DFT results

According to r²SCAN, a (001) film of Rh (about 9 Å thick) has an average DOS within approximately ±0.2 eV of the Fermi level of 1.443 states/eV per atom.

At the optB88-vdW level, the (10-10) surface of ScPd2Ga [P6_3/mmc] (11.1 Å film) shows an average DOS within approximately ±0.2 eV of the Fermi level of 0.665 states/eV per atom.